Simulation summary

Pd₂SrAs₂ (space group P2/m), platinum substituting for palladium, 1 in 12 / PBE / substitution energy E_sub 0.19 eV
AlGaB₄N₆ (space group Cm), zinc substituting for aluminum, 1 in 6 / r2SCAN+rVV10 (remark: doubtful: it includes the strain energy of another functional's geometry) / substitution energy E_sub 4.39 eV
ScLuAl2O6 (space group P-3m1), Cl substituting for O (site 1 of 3), 1 in 18 / r2SCAN+rVV10 / substitution energy E_sub 6.01 eV
HfCoNiSi2 (space group I-4m2), Ga substituting for Si, 1 in 10 / r2SCAN+rVV10 (remark: doubtful: it includes the strain energy of another functional's geometry) / substitution energy E_sub 1.05 eV